* C4H10Cu2I2N2 (C2/c): r2SCAN+rVV10 average Bader volume per N atom 10.2 Å3, average Bader volume per H atom 5.9 Å3, average Bader volume per Cu atom 13.9 Å3, average Bader volume per C atom 7.6 Å3, average Bader volume per I atom 43.3 Å3
* RbAgB₂Cl₈ (R3̄, #148): r2SCAN+rVV10 average Bader volume per Rb atom 26.3 Å3, average Bader volume per Ag atom 19.7 Å3, average Bader volume per B atom 2.5 Å3, average Bader volume per Cl atom 27.9 Å3
* Ca3AuIn2 (P4/mmm): r²SCAN average Bader volume per Ca atom 15.0 Å3, average Bader volume per Au atom 35.9 Å3, average Bader volume per In atom 39.5 Å3
* Cr4PtGa17 (F-43m): r²SCAN average Bader volume per Cr atom 12.0 Å3, average Bader volume per Pt atom 24.7 Å3, average Bader volume per Ga atom 17.0 Å3
* NaMgIn(SO₄)₃ (R3c, #161): r²SCAN average Bader volume per Na atom 9.5 Å3, average Bader volume per Mg atom 4.8 Å3, average Bader volume per In atom 11.2 Å3, average Bader volume per S atom 3.4 Å3, average Bader volume per O atom 16.6 Å3
* CeCm₅N₆ (C2/m, #12): r²SCAN average Bader volume per Ce atom 17.0 Å3, ⟨V_Bader⟩(Cm) 17.8 Å3, average Bader volume per N atom 14.2 Å3
* Li2SrCdCl6 (C2/c): r2SCAN+rVV10 average Bader volume per Li atom 3.7 Å3, average Bader volume per Sr atom 18.7 Å3, average Bader volume per Cd atom 16.4 Å3, average Bader volume per Cl atom 34.2 Å3
* Ca₂Al(SO₄)₂ClF₂·4H₂O (I4/m, #87): r²SCAN average Bader volume per Ca atom 12.1 Å3, average Bader volume per Al atom 3.1 Å3, average Bader volume per H atom 1.7 Å3, average Bader volume per S atom 3.5 Å3, average Bader volume per Cl atom 33.2 Å3, average Bader volume per O atom 16.5 Å3
* copper(II) hexafluorotitanate (I4/mmm, #139): r2SCAN+U average Bader volume per Cu atom 8.6 Å3, average Bader volume per Ti atom 6.5 Å3, average Bader volume per F atom 15.2 Å3
* CuMgScS₃ (P2₁/m, #11): r²SCAN average Bader volume per Cu atom 11.9 Å3, average Bader volume per Mg atom 6.3 Å3, average Bader volume per Sc atom 10.0 Å3, average Bader volume per S atom 26.4 Å3
* C₈H₁₈S₂Te (C2/c, #15): r2SCAN+rVV10 average Bader volume per C atom 8.8 Å3, average Bader volume per H atom 7.0 Å3, average Bader volume per Te atom 34.6 Å3, average Bader volume per S atom 28.4 Å3
* Nd2Ir7 (R-3m): r²SCAN average Bader volume per Nd atom 17.5 Å3, average Bader volume per Ir atom 18.1 Å3
* SbNS2Cl6 (Immm): r2SCAN+rVV10 average Bader volume per Sb atom 12.2 Å3, average Bader volume per N atom 14.4 Å3, average Bader volume per S atom 23.5 Å3, average Bader volume per Cl atom 29.8 Å3
* MgTiAgAu (F4̄3m, #216): r²SCAN average Bader volume per Mg atom 5.6 Å3, average Bader volume per Ti atom 11.2 Å3, average Bader volume per Ag atom 23.0 Å3, average Bader volume per Au atom 28.7 Å3
* Al17O21N3 (P1): r²SCAN average Bader volume per Al atom 3.4 Å3, average Bader volume per O atom 13.1 Å3, average Bader volume per N atom 14.7 Å3
* Ni₅B₂P (I4/mcm, #140): r²SCAN average Bader volume per Ni atom 9.4 Å3, average Bader volume per B atom 7.1 Å3, average Bader volume per P atom 12.4 Å3
* La₃Ce₂PuN₆ (C2/m, #12): r²SCAN average Bader volume per La atom 20.1 Å3, average Bader volume per Ce atom 17.8 Å3, average Bader volume per Pu atom 18.2 Å3, average Bader volume per N atom 15.2 Å3
* HfBi₄ (P4/mcc, #124): r2SCAN+rVV10 average Bader volume per Hf atom 16.5 Å3, average Bader volume per Bi atom 33.7 Å3
* La5Al5Sn (P-6m2): r²SCAN average Bader volume per La atom 26.2 Å3, average Bader volume per Al atom 23.2 Å3, average Bader volume per Sn atom 44.4 Å3
* Ta₃MoCr₈ (P3m1, #156): r²SCAN average Bader volume per Ta atom 15.1 Å3, average Bader volume per Mo atom 16.5 Å3, average Bader volume per Cr atom 12.5 Å3
* tribarium diarsenide (R3̄c, #167): r2SCAN+rVV10 average Bader volume per Ba atom 35.0 Å3, average Bader volume per As atom 56.0 Å3
* Ti3VFe2 (P4/mmm): r²SCAN average Bader volume per Ti atom 10.4 Å3, average Bader volume per V atom 16.9 Å3, average Bader volume per Fe atom 17.1 Å3
* GaSiP₃ (Pnma, #62): r²SCAN average Bader volume per Ga atom 12.8 Å3, average Bader volume per Si atom 8.6 Å3, average Bader volume per P atom 23.3 Å3
* LaMgBi₂ (P4/nmm, #129): r2SCAN+rVV10 average Bader volume per La atom 25.5 Å3, average Bader volume per Mg atom 8.4 Å3, average Bader volume per Bi atom 42.6 Å3
* KYbP₂O₇ (P2₁/c, #14): r²SCAN average Bader volume per K atom 21.4 Å3, average Bader volume per Yb atom 12.3 Å3, average Bader volume per P atom 2.8 Å3, average Bader volume per O atom 17.4 Å3
* Pt₅Ag₄ (I4/mmm, #139): r²SCAN average Bader volume per Pt atom 17.1 Å3, average Bader volume per Ag atom 14.6 Å3
* Cs₂SrGeCl₆ (Fm3̄m, #225): r2SCAN+rVV10 average Bader volume per Cs atom 40.7 Å3, average Bader volume per Sr atom 17.7 Å3, average Bader volume per Ge atom 15.5 Å3, average Bader volume per Cl atom 34.5 Å3
* KNa₂Sb (Fm3̄m, #225): r2SCAN+rVV10 average Bader volume per K atom 22.9 Å3, average Bader volume per Na atom 11.0 Å3, average Bader volume per Sb atom 67.9 Å3
* MgSc₂Se₃ (Immm, #71): r²SCAN average Bader volume per Mg atom 5.9 Å3, average Bader volume per Sc atom 11.8 Å3, average Bader volume per Se atom 31.0 Å3
* rock salt yttrium monoantimonide: r2SCAN+rVV10 average Bader volume per Y atom 16.8 Å3, average Bader volume per Sb atom 42.3 Å3
* Sc₄TaCo₅ (P4/mmm, #123): r²SCAN average Bader volume per Sc atom 10.8 Å3, average Bader volume per Ta atom 14.9 Å3, average Bader volume per Co atom 19.1 Å3
* Ba₄Cu₃SnO₉ (Pm3̄n, #223): r2SCAN+U average Bader volume per Ba atom 22.6 Å3, average Bader volume per Cu atom 12.9 Å3, average Bader volume per Sn atom 9.5 Å3, average Bader volume per O atom 12.9 Å3